DFT results

Q: What does MACE-MPA-0 (machine-learned potential) give for tetragonal SrAg₂Al₂ in I4/mmm (remark: without LO-TO splitting)?
A: The highest phonon wavenumber at q = 0 (without LO–TO splitting) is 238 1/cm.

Q: What does r2SCAN+rVV10 give for tetragonal TiNi₂Cu(110) surface in P4/mmm (4.3 Å thick film)?
A: The surface energy γ is 2.08 J/m^2.

Q: What does HSE06 give for Hf incorporated on the Zr sublattice in tetragonal Zr₂AgS₄ in I4₁/amd (substituted fraction x = 1/8)?
A: The substitution energy is 0.10 eV.

Q: What does r2SCAN give for Sb incorporated on the Te sublattice (site 1 of 3) in orthorhombic Cd₆STe₅ in C222 (substituted fraction x = 1/20)?
A: The total spin moment per cell is 1 μB and the largest local magnetic moment (spin contribution) is 0.287 μB.

Q: What does HSE06 give for hexagonal Ni₁₂CrGe₅ in P6̄2m (intermediate pair configuration) (remark: doubtful: it includes the strain energy of another functional's geometry)?
A: The E(pair) − E(isolated defects) is 0.419 eV.

Q: What does HSE06 give for Sn substituting for Ti in B11 TiAu in P4/nmm (1 in 16)?
A: The density of electronic states g(E) within roughly 0.4 eV on either side of the Fermi level is 0.385 states/eV per atom.

Task: estimate the MACE-MPA-0 (machine-learned potential) result for orthorhombic CaPtAl(010) surface in Pbcm (15.1 Å thick film).
Answer: surface energy γ 1.19 J/m^2

Task: estimate the HSE06 result for monoclinic Ta₈VMo in Cm.
Answer: calculated bandgap 0.00 eV

Task: estimate the RS-DDH result for Ti incorporated on the Se sublattice (site 1 of 2) in rhombohedral indium(II) selenide (substituted fraction x = 1/14).
Answer: calculated widest DOS gap near the Fermi level EF 1.586 eV and calculated HOMO-LUMO energy gap ΔEHL 1.586 eV
Experiment gives undoped InSe (rhombohedral, R3m) a band gap of 1.32 eV (indirect).

Q: What does r2SCAN give for hexagonal MgScPt(101̄0) surface in P6̄2m (6.1 Å thick film)?
A: The density of electronic states g(E) within roughly 0.2 eV on either side of the Fermi level is 0.764 states/eV per atom.

Q: What does PBEsol give for monoclinic PdAgO₂(100) surface in C2/m (11.5 Å thick film)?
A: The calculated bandgap is 0.20 eV.

Q: What does r2SCAN give for cubic PdZn₃ in Pm3̄m?
A: The unit-cell edge length a is 3.819 Å, the volumetric mass density is 9.021 g cm⁻³, the average nearest-neighbor distance ⟨dNN⟩ is 2.700 Å and the shortest interatomic distance is 2.700 Å.

Q: What does TM give for In substituting for Sc in BaScO3 in Pm-3m (1 in 8) (remark: doubtful: it includes the strain energy of another functional's geometry)?
A: The substitution energy is 4.93 eV.

Task: estimate the GW (G0W0 from HSE06) result for tetragonal Mg₆CdZnS₈ in P4/mmm.
Answer: calculated widest DOS gap near the Fermi level EF 1.558 eV and calculated HOMO-LUMO energy gap ΔEHL 1.558 eV

Q: What does PBEsol give for Co incorporated on the Ni sublattice (next to 2 In, 8 Ni and 2 Sn) in tetragonal Ni₆InSn in P4/mmm (substituted fraction x = 1/24)?
A: The unit-cell edge length a is 3.681 Å, the c-axis lattice parameter is 7.362 Å, the average bond length at the dopant site (12 nearest neighbors) is 2.600 Å and the relative variation of the volume per atom is 0.075 %.

Q: What does r2SCAN give for Bi incorporated on the W sublattice in tetragonal NbW₂MoCo₈ in P4̄m2 (substituted fraction x = 1/4) (remark: doubtful: two programs disagree under PBEsol)?
A: The total spin moment per cell is 30.18 μB.

Task: estimate the LDA result for neutral He at an interstitial site in tetragonal WPt₆Zn in P4/mmm (32 atoms/cell).
Answer: density of electronic states g(E) within roughly 0.4 eV on either side of the Fermi level 0.565 states/eV per atom

Task: estimate the LDA result for trigonal Ta₂MoCo₉ in P3̄m1.
Answer: density of electronic states g(E) within roughly 0.4 eV on either side of the Fermi level 1.025 states/eV per atom

Q: What does vdW-DF2 give for monoclinic scandium orthoniobate(010) surface in C2/c (10.5 Å thick film) (remark: doubtful: the cells may differ in a second way, such as a distortion that only some of them made, so their differences needn't come from the stated change)?
A: The ionization energy is 6.77 eV.

Task: estimate the HSE06 result for orthorhombic Mn₂FeNiGe₂ in Amm2.
Answer: calculated bandgap 0.00 eV

Q: What does PBEsol+DMFT give for orthorhombic VTiSi₄ in F222?
A: The maximum dynamically screened moment of a d shell in the paramagnetic state is 0.135 μB, the maximum short-time (τ = 0) d-shell moment is 1.836 μB and the QP mass enhancement is 1.148.

Task: estimate the vdW-DF2 result for monoclinic Ti₁₀TaNb in C2/m.
Answer: volume per atom 18.2 A^3/atom

Q: What does vdW-DF3-opt2 give for YNiAlGa in Cmc21?
A: The volume per atom is 17.2 A^3/atom.

Q: What does HSE06 give for rhombohedral Ca₄N₂ClI(112̄0) surface in R3̄m (5.5 Å thick film)?
A: The EA is 2.10 eV.